Computed values

## (100)-oriented Zr4Ru2In5 surface (space group P2/m)
DFT (r2SCAN) results
γ_surf: 1.15 J/m^2

## CaLa3AlS7 (space group P63)
a calculation of effective masses (r2SCAN on HSE06's structure, without spin-orbit coupling) results
m*_DOS,e: 3.57 mₑ
m*_DOS,h: 1.58 mₑ
average effective mass of holes: 1.06 mₑ
minimum energy separation to the next conduction band for states near the CBM: 0.00 eV
electron effective mass in the lightest direction: 1.83 mₑ
heaviest principal electron mass: 3.02 mₑ

## C6O2F4 (space group P21/c)
hybrid DFT (HSE06) results
calculated minimum direct band gap: 2.76 eV

## Ag2CuPS4 (space group I-4)
HSE06 with spin-orbit coupling where it matters, averaged at 300 K, over all directions results
HSE06 mean hole effective mass mh*: 1.03 mₑ